DFT results

Within DFT (PBEsol), Ga₂TaNbO₈ (P2, no. 3) is found to have a ΔE_mix vs. P2/c GaTaO₄ and P2/c GaNbO₄ of -0.140 meV/atom.